DFT results

Within BEEF-vdW, trigonal NiPTe (P3m1, #156) is found to have a K_0 of 44 GPa. alpha-SnS (Pnma, #62) (+3% (100) biaxial strain, out-of-plane dimension fixed) was studied in DD-RSH-CAM (remark: doubtful: the result may owe much to the strain of another method's geometry), where its calculated minimum direct band gap equals 1.899 eV. Experimentally, unstrained SnS (orthorhombic, Pnma) has a smallest direct gap of 1.3 eV (bulk). Within r²SCAN+SOC, NaZnSeH (R-3m) (+1.5% biaxial strain in the (11-20) plane, other dimensions held) is found to have a strain energy of 2.032 meV per atom and an average of the two in-plane principal stresses (tension taken as positive) of 1.152 GPa. monoclinic KNaNb2O6 (Pm, #6) was studied in DFT (r2SCAN), where its V/N equals 12.7 Å^3/atom.